Formula; Symmetry; System; Method; Volume [Å³/atom]
VTaC2; R-3m; +3% biaxial strain in the (10-10) plane; DFT-PBE; 10.6